* Si diffusion in bulk fcc Ir: DFT-PBEsol (remark: the same calculation in r2SCAN missed its lab check) Em of the Si–vacancy complex on Ir sites 1.87 eV
* amorphous In-Ga oxide (In:Ga = 1:2), Ga atom (bonded to 5 O; to 4 O without the defect; 3.61 Å from the defect) at interstitial H (charge -1; as H on metal; nearest metals In at 1.8 Å, In at 2.0 Å, Ga at 2.7 Å, Ga at 2.9 Å and Ga at 3.0 Å): HSE06 on r2SCAN geometries (remark: such values missed their lab check; a learned potential made the glass; usually not the lowest form at this charge) C_Q (e²qQ/h) of ⁷¹Ga -10.0 MHz
* α-cristobalite SiO2(101) with 4.9 single silanols per nm², band of the O-H stretch of weakly hydrogen-bonded OH bonded to Si (the lower in wavenumber of 2 such; 2 modes per cell) at the reacting site after the step O-H* + RuCpEt(CO)2 → O-Ru(C5H5)(CO)2* + C2H6, 1.6 nm² cell: r2SCAN+rVV10 (remark: such values missed their lab check in r2SCAN+rVV10; the product may have lower forms) intensity-weighted ⟨ν̃_harm⟩ 3748 1/cm, harmonic wavenumber after deuteration (H → D) 2730 1/cm
* ordered Sc₀.₁₂₅Al₀.₈₇₅N [Cm], Ta interstitial defect (Taᵢ), chemically ordered alloy: DFT-HSE06 (remark: a lower state may be missing; not converged with the cell's size; spin-orbit coupling matters here, and is left out; less sure for a partly filled d or f shell; the host's gap may be too narrow; this method missed its lab check) donor ionization energy (+1/0) 1.54 eV, acceptor ionization energy (0/−1) 4.42 eV, (0/−1) charge transition level below the CBM 0.93 eV
* gaseous GeF4(PMe3), name: tetrafluoro(trimethylphosphine)germanium: binary-encounter-Bethe (BEB) theory on G0W0 levels//ωB97X-D3(BJ) (remark: this method missed its lab check) peak value of the total electron ionisation cross-section Q_ion 19.3 Å²
* SiO₂/Si₀.₇₅Ge₀.₂₅(001) system with the in-plane lattice parameter fixed to that of Si, interstitial H (charge 0; spin moment 1 μB; 0.9 Å into the amorphous SiO2 from the interface; nearest its centre are H at 0.0 Å, Si at 1.5 Å and O at 2.4 Å) in a stack: PBEsol on HSE06 geometries (remark: atoms' shifts narrowly missed their lab check; one small model of the interface; the alloy is an ordered stand-in) defect-induced initial-state Si 2p CLS of a single atom at 3.7 Å from the centre of the defect -0.03 eV
* Mo(C₆H₆)₂* → Mo(C₆H₆)* + C₆H₆* step on Si-terminated tetragonal-phase MoSi₂(112) at an Cl pre-coverage of 6.1 nm⁻², periodic surface cell of 1.65 square nanometres: harmonic transition-state theory on r2SCAN+rVV10//rev-vdW-DF2 (remark: the same calculation in rev-vdW-DF2 missed its lab check on clean surfaces' barriers; the barrier may be too high, as the path starts above the reactants' lowest state; the surface itself rearranges; the layer rearranges into a higher form than its reference, and a lower one may exist; the search may have missed a lower arrangement of the layer; may include a further rebuilding of the surface; only an estimate, as no saddle converged; may be too fast, as any rise to the separated fragments isn't counted) log10 of the probability of reaction per impinging gas molecule at 300 °C, provided the layer does not block it -12.6
* clean wurtzite ZnO(101̄0), C atom (in C9H21O3Ti; bonded to H, O and 2 C; C-O 1.44 Å, C-C 1.51 to 1.52 Å; one of 2 alike) of the adsorbed product of the step Ti(OiPr)4 → Ti(OiPr)3* + OiPr*, adsorption density 0.75 nm⁻²: r2SCAN ΔSCF on r2SCAN+rVV10 geometries (remark: not checked against measurements; the product may have lower forms) core-level C 1s binding-energy shift (relative to C bonded to H, O and 2 C in gaseous Ti(OiPr)4) -0.33 eV, initial-state part of the C 1s shift (relative to C bonded to H, O and 2 C in gaseous Ti(OiPr)4) 0.86 eV, final-state (screening) part of the C 1s shift (relative to C bonded to H, O and 2 C in gaseous Ti(OiPr)4) -1.19 eV
* silicon carbide [P6₃mc], N interstitial at a threading edge dislocation, 4H polytype, b = 1/3⟨11-20⟩, line direction [0001], slip plane (11̄00), lowest-energy core found, defect spacing 10.1 Å along the line: HSE06 on r2SCAN geometries (remark: the same calculation in r2SCAN missed its lab check in Si; the clean core has a lower form, which was corrected for; may not be converged with the cell's size; a better reconstructed core would probably bind less) dislocation binding energy of the defect with charge 0, positive if attractive 7.10 eV, dislocation binding energy of the defect with charge -1, positive if attractive 7.38 eV
* hydroxylated bixbyite In₂O₃(111) surface with 3.4 bridging OH/nm², band of the rock of CH3 bonded to Si (mixed with the antisymmetric Si-C stretch of CH3 bonded to Si; the 3rd highest in wavenumber of 3 such; 2 modes per cell) at the reacting site after the step O-H* + SiMe3(NMe2) → O-SiMe3* + HNMe2, slab model with a cell area of 1.8 nm²: r2SCAN+rVV10 (remark: noisy force constants; the product may have lower forms) band composition (share of the assigned motion) 70 %
* breaking of the Si-Ge bond in a cluster model of SiGe, SiH₂(GeH₃)-GeH₃, on reaction with HF in the aqueous phase, cluster-continuum, 1 added explicit waters, etchant at 1 M, addition–elimination via an adduct: PBE0-D3(BJ)/SMD//B3LYP-D4 (remark: this method missed its lab check; no saddle was found, so a constrained structure stands in for it; in ωB97M-V/SMD it lies below a neighboring minimum, so is no barrier from that side) Gibbs free energy of the first transition state (Si-F bond formation and H transfer) relative to the separated reactants at 25 °C 129.5 kJ mol⁻¹
* bare Rh(111), reaction SiMe3* → SiMe2* + Me* (further dissociation; following SiMe3(NMe2) → SiMe3* + NMe2*; the grafted Si is bonded to one Rh of the surface), 0.99 nm² cell: transition-state theory on RPBE//r2SCAN+rVV10 (remark: not checked against measurements; its electronic state is in doubt; r2SCAN+rVV10's magnetism here may be an artefact) log k (base 10, s⁻¹), 100 °C 7.6, log k (base 10, s⁻¹), 200 °C 8.5, log k (base 10, s⁻¹), 300 °C 9.2, log k (base 10, s⁻¹), 400 °C 9.6